Q: What does PBEsol give for Ga2S3 (#109)?
A: The VRH shear modulus G is 18.11 GPa, the Young's modulus (Voigt–Reuss–Hill average) is 45.24 GPa, the elastic tensor component C11 is 74.68 GPa, the elastic tensor component C12 is 13.19 GPa, the elastic tensor component C13 is 11.69 GPa and the elastic tensor component C33 is 51.94 GPa.

Task: estimate the PET-OMat-S (machine-learned potential) result for Al5Ni4Ta (#123).
Answer: VRH shear modulus G 75.58 GPa, Young's modulus (Voigt–Reuss–Hill average) 195.6 GPa, elastic tensor component C11 230.0 GPa, elastic tensor component C12 109.8 GPa, elastic tensor component C13 137.3 GPa and elastic tensor component C33 196.7 GPa

Q: What does PET-OMat-S (machine-learned potential) give for GaMgZn (#187)?
A: The VRH shear modulus G is 17.10 GPa, the Young's modulus (Voigt–Reuss–Hill average) is 46.69 GPa, the elastic tensor component C11 is 87.82 GPa, the elastic tensor component C12 is 49.78 GPa, the elastic tensor component C13 is 41.45 GPa and the elastic tensor component C33 is 80.68 GPa.

Task: estimate the PET-OMat-S+D3(BJ) (machine-learned potential) result for Ca2MgSbBi (Cmc21).
Answer: VRH shear modulus G 23.00 GPa, Young's modulus (Voigt–Reuss–Hill average) 57.01 GPa, Poisson's ratio νH in the Hill approximation 0.239, vL (polycrystal) 3.673 km s⁻¹, polycrystalline transverse sound velocity 2.150 km s⁻¹ and Debye temperature ΘD from the average sound velocity 230.9 K

Q: What does PET-OMat-S+D3(BJ) (machine-learned potential) give for Hf4SSe7 (#6)?
A: The VRH shear modulus G is 19.04 GPa, the Young's modulus (Voigt–Reuss–Hill average) is 47.64 GPa, the highest phonon frequency at q = 0 for the cell used in the calculation is 290.8 cm-1, the mixing energy relative to HfS2 and HfSe2 in the R-3m structure is 1.742 meV per atom and the Poisson's ratio νH in the Hill approximation is 0.251.

Task: estimate the MACE-MPA-0 (machine-learned potential) result for Y2PdGa (Fm-3m).
Answer: VRH shear modulus G 29.80 GPa, Young's modulus (Voigt–Reuss–Hill average) 78.95 GPa, elastic tensor component C11 106.5 GPa, elastic tensor component C12 59.24 GPa, elastic tensor component C44 34.80 GPa and Poisson's ratio νH in the Hill approximation 0.325

Q: What does PET-OMat-S (machine-learned potential) give for CaS2Y (#123)?
A: The VRH shear modulus G is 47.58 GPa, the Young's modulus (Voigt–Reuss–Hill average) is 117.8 GPa, the elastic tensor component C11 is 131.3 GPa, the elastic tensor component C12 is 70.90 GPa, the elastic tensor component C13 is 22.77 GPa and the elastic tensor component C33 is 178.8 GPa.

Q: What does r2SCAN give for Li3Nb2VCo3Al3 (Cc)?
A: The VRH shear modulus G is 89.45 GPa, the Young's modulus (Voigt–Reuss–Hill average) is 220.4 GPa, the Poisson's ratio νH in the Hill approximation is 0.232, the vL (polycrystal) is 6.820 km s⁻¹, the polycrystalline transverse sound velocity is 4.028 km s⁻¹ and the Debye temperature ΘD from the average sound velocity is 566.0 K.